Simulation summary

With HSE06 ΔSCF on r2SCAN+rVV10 geometries, we obtain for an Al atom (in C2H5Al; bonded to C, and to 3 O of the surface) of reacted AlEt3 (split into C2H5Al (on O) and 2 × C2H5 (on Al)) on bare α-Al2O3(0001) (coverage 0.73 per nm²) (remark: its lab check passed, but had no case like this; other products may be lower) an Al 2p3/2 CLS relative to the substrate component of 0.10 eV. With PBEsol ΔSCF on r2SCAN+rVV10 geometries, we obtain for an Al atom (in C4H10Al; bonded to 2 C, and to 2 N of the surface) of the adsorbed product of the step N-H* + AlEt3 → N-AlEt2* + C2H6 on AlN(10-10), with one NH2 on each top Al and one H on each top N (coverage 1.08 per nm²) (remark: its lab check passed, but had no case like this; the product may have lower forms) an Al 2p3/2 CLS relative to the substrate component of -0.29 eV. With r2SCAN ΔSCF on r2SCAN+rVV10 geometries, we obtain for a surface Al atom (bonded to 6 Ru and 4 Al, and to O of the adsorbate; 0.2 Å below the adsorbate-free surface's top heavy atom) beside intact adsorbed WOCl4 on clean RuAl(110) (coverage 1.00 per nm²) (remark: its lab check passed, but had no case like this; at best metastable, as a reacted form is lower) an Al 2p3/2 CLS relative to the substrate component of 0.44 eV, an initial-state contribution to the Al 2p3/2 core-level shift relative to the substrate peak of 0.47 eV and a relaxation contribution to the Al 2p3/2 chemical shift with respect to the substrate peak of -0.03 eV. Calculations on a surface Al atom (bonded to 6 Ni and 4 Al, and to Cl of the adsorbate; level with the adsorbate-free surface's top heavy atom) beside reacted SiMeCl3 (split into CH3Cl2Si (on Ni) and Cl (on Al and Ni)) on clean NiAl(110) (coverage 1.08 per nm²) with PBEsol ΔSCF on r2SCAN+rVV10 geometries (remark: its lab check passed, but had no case like this; other products may be lower) yield an Al 2p3/2 CLS relative to the substrate component of 0.49 eV.